When KHF2 (I4/mcm) is measured, the formation enthalpy is -219.98 kcal/mol (298 K). According to HSEsol, α-KHF2 has a formation energy per atom of -2.40 eV per atom.
According to BLYP, CsSc(SeO3)2 [#62] (remark: it relaxed far from the starting structure) has a formation energy per atom of -1.76 eV per atom.
According to DFT-PBEsol, Na2MnGe2Se6 [#140] has a formation energy per atom of -0.53 eV per atom.
When PbS (Fm-3m) is measured, the formation enthalpy is -100.4 kJ/mol, or -0.5203 eV/atom (298 K). At the r²SCAN+rVV10, corrected for spin-orbit coupling level, galena (PbS) [Fm-3m] shows a formation energy per atom of -0.55 eV per atom.
In experiments on Tl2Te (C2/c), the formation enthalpy is -19.2 kcal/mol (298 K). According to PET-OMATPES (a learned potential that was trained on r²SCAN), at its own relaxed structure and not DFT's, Tl2Te [#15] has a formation energy per atom of -0.38 eV per atom.
According to vdW-DF3-opt2, Cs2SnP2Se6 [#14] has a formation energy per atom of -0.60 eV per atom.
In experiments on ZrCl3 (phase not stated), the formation enthalpy is -179 kcal/mol (single crystal, 298.15 K). According to rVV10, ZrCl3 [#193] has a formation energy per atom of -1.95 eV per atom.
At the BLYP level, Cs2SnI6 double perovskite shows a formation energy per atom of -0.92 eV per atom.